How well do first-principles methods describe Ni5Al3 (Cmmm)?

### Young's modulus
| source | value | notes |
|---|---|---|
| PET-OMAD-S (machine-learned potential) | 227.3 GPa | calculated |
| DFT (PBE) | 196 GPa | calculated |
| DFT (r2SCAN) | 223 GPa | calculated |
| DFT (PBEsol) | 216.6 GPa | calculated |
| experiment | 196 GPa | - |

### Density
| source | value | notes |
|---|---|---|
| DFT (PBEsol) | 6.87 g/cm³ | calculated |
| DFT (r2SCAN) | 6.85 g/cm³ | calculated |
| DFT (PBE) | 6.63 g/cm³ | calculated |
| experiment | 6.7 g/cm³ | - |